First-principles data

Crystal & Space group & Case & Functional & Remark & Result \\
\hline
C4H15B11Br6Ge & #2 & - & r2SCAN+rVV10 & - & volume 13.2 Å³/atom \\
SrGeH6 & #166 & - & DFT-PBEsol & without LO-TO splitting & top optical phonon 1725 cm-1 \\
Zr4CoPdP2 & #6 & - & r2SCAN-L & - & density of states within about 0.2 eV of the Fermi level 0.688 states/eV per atom \\
Ga5Al2P4Sb3 & #160 & - & MACE-MPA-0 (machine-learned potential) & - & volume 24.6 Å³/atom \\
Co2NiCu2 & C2/m & - & PET-OMat-S (machine-learned potential) & - & lowest optical phonon at the zone centre (negative if imaginary) 140.4 cm⁻¹ \\
HgHfN2 & #156 & - & r2SCAN+D3(BJ)-ATM & - & lowest optical phonon at the zone centre (negative if imaginary) -69.86 cm⁻¹ \\
SrCuSe2 & Cmcm & +2.4% biaxial strain in the (001) plane & DFT-PBEsol & - & volume 26.3 Å³/atom \\
CoIrAgCu & #25 & - & DFT (r2SCAN) & - & net moment 0.67 μB/atom \\